We ran r2SCAN with HSE06 band edges on WY on amorphous HfO2 (remark: a learned potential made the glass; doubtful) and found that its hole barrier is 4.502 eV.

We ran r2SCAN with HSE06 band edges on crystalline PtRu on amorphous HfO2 with 7 O/nm² between them (remark: a learned potential made the glass; doubtful) and found that its hole barrier is 1.841 eV.

When Pb3Ta on amorphous HfO2 is calculated with r2SCAN with HSE06 band edges (remark: a learned potential made the glass; doubtful), the hole barrier is 3.81 eV.

We ran r2SCAN with hybrid band edges on amorphous Nb0.6Y0.4O1.8N0.2 on 4H-SiC (remark: a learned potential made the glass) and found that its hole barrier is 2.124 eV.

We ran r2SCAN with HSE06 band edges on crystalline NbAlN2 on amorphous HfO2 (remark: a learned potential made the glass; doubtful) and found that its hole barrier is 3.873 eV.

When HfNi on amorphous ZrO2 is calculated with r2SCAN with HSE06 band edges (remark: a learned potential made the glass; doubtful), the hole barrier is 4.20 eV.

We ran r2SCAN with hybrid band edges on amorphous Al0.6P0.4O1.16N0.5/GaN (remark: a learned potential made the glass) and found that its hole barrier is 0.273 eV.

We ran r2SCAN with HSE06 band edges on Ru on amorphous Al2O3 (remark: a learned potential made the glass; doubtful) and found that its hole barrier is 3.824 eV.

We ran r2SCAN with HSE06 band edges on crystalline Ni3Al on amorphous ZrO2 (remark: a learned potential made the glass; doubtful) and found that its hole barrier is 3.584 eV.

We ran r2SCAN with HSE06 band edges on crystalline MoTiN2 on amorphous Al2O3 (remark: a learned potential made the glass; doubtful) and found that its hole barrier is 4.589 eV.

When crystalline HfTiN2 on amorphous ZrO2, with 2 interfacial O atoms per nm² is calculated with r2SCAN with HSE06 band edges (remark: a learned potential made the glass; doubtful), the hole barrier is 3.888 eV.

We ran r2SCAN with hybrid band edges on amorphous HfMgO3/4H-SiC (remark: a learned potential made the glass) and found that its hole barrier is 2.394 eV.